Computed values

[GGA-PBEsol] NbV3 [P4/nmm, no. 129] (remark: without LO-TO splitting): highest phonon wavenumber at q = 0 (without LO–TO splitting) = 272 cm⁻¹
[SevenNet-l3i5 (machine-learned potential)] Nb3Cr2 [I4/mmm, no. 139] (remark: without LO-TO splitting): highest phonon wavenumber at q = 0 (without LO–TO splitting) = 253 cm⁻¹
[GGA-PBEsol] germanium dioxide (GeO2) [P6_322, no. 182] (remark: without LO-TO splitting): highest phonon wavenumber at q = 0 (without LO–TO splitting) = 1055 cm⁻¹ [measured: GeO2 (rutile, P42/mnm): highest zone-centre phonon 870 cm⁻¹ (B2g Raman)]
[GFN1-xTB (tight binding)] niobium disulfide (NbS2), sheet, uniaxial strain of +2% in the sheet plane, transverse to the shortest primitive vector (remark: without LO-TO splitting): highest phonon wavenumber at q = 0 (without LO–TO splitting) = 351 cm⁻¹